Calculated properties

## α-titanium monoxide
MACE-MPA-0 (machine-learned potential) results
formation energy: -2.58 eV/atom
experiment: formation enthalpy = -542.7 kJ/mol (monoclinic, 298 K)

## Cu6Ba3SiGe2 in C2/m, no. 12
HSE06 hybrid DFT results
formation energy: -0.29 eV/atom

## SnMgNa2Se4 in I-4, no. 82
DFT (PBEsol) results
formation energy: -0.86 eV/atom

## MgWO4 in C2/c
OFR2 results
remark: doubtful: it includes the strain energy of another functional's geometry
formation energy: -2.41 eV/atom
experiment: MgWO4 (P2/c): formation enthalpy = -1515.1 kJ/mol (298 K)

## Cu5Zn7Ca2Ge4 in Fmm2, no. 42
DFT-LDA results
remark: doubtful: it includes the strain energy of another functional's geometry
formation energy: -0.21 eV/atom

## CuAg8 in P-1, no. 2
vdW-DF3-opt1 results
remark: doubtful: it includes the strain energy of another functional's geometry
formation energy: 0.04 eV/atom

## LuYS3 in Cmcm, no. 63
PET-OMat-S (machine-learned potential) results
formation energy: -2.08 eV/atom

## TaZr2C2N in P3m1, no. 156
r2SCAN meta-GGA results
formation energy: -1.20 eV/atom

## Ga5InSe2S4 in Cm, no. 8
rVV10 results
formation energy: -0.65 eV/atom

## Y8Ir6CuAu in I4/mmm
DFT-LDA results
remark: doubtful: it includes the strain energy of another functional's geometry
formation energy: -0.73 eV/atom

## potassium lanthanum sulfide in R-3m, no. 166
PBEsol+D3(BJ) results
remark: doubtful: it includes the strain energy of another functional's geometry
formation energy: -2.01 eV/atom

## SbSeS in Cm
r2SCAN+D4 results
remark: doubtful: it includes the strain energy of another functional's geometry
formation energy: -0.27 eV/atom